α-Ga2O3 (R-3c) with Zr on 6.25% of the Ga sites (2.6×10²¹ cm⁻³) (periodic array of neutral dopants, at the undoped r2SCAN lattice, no spin-orbit coupling) was studied in LAK on r²SCAN geometries (remark: not checked against measurements; dopant states pin the Fermi level, so the carrier count is an estimate), where its energy shift of the top of the valence band on doping, with the cores of the host atoms lined up equals -0.130 eV, its unfolded weight at the valence band edge E_v equals 92 %, its fraction of the valence band edge state on zirconium equals 0.2 %, its CBM energy of the doped crystal relative to the pristine CBM, after alignment at the host cores equals 0.146 eV, its Bloch spectral weight of the CB edge equals 93 % and its Zr contribution to the conduction band minimum equals 0.9 %. tantalum-doped GeO2 in the rutile (P42/mnm) structure (Ta on 6.25% of Ge sites, 2.2×10²¹ Ta atoms per cm³) (neutral dopants arranged periodically, fixed undoped r2SCAN cell, without spin-orbit interaction) was studied in TASK on r²SCAN geometries (remark: not checked against measurements), where its energy shift of the top of the valence band on doping, with the cores of the host atoms lined up equals -0.043 eV, its unfolded weight at the valence band edge E_v equals 99 %, its fraction of the valence band edge state on tantalum equals 0.1 %, its exchange splitting of the valence band maximum (minority minus majority spin) equals -0.007 eV, its CBM energy of the doped crystal relative to the pristine CBM, after alignment at the host cores equals 0.272 eV and its Bloch spectral weight of the CB edge equals 90 %.